Calculations on Zn5HgS3Te3 (P3m1) with r2SCAN yield a volume of 25.1 A^3/atom.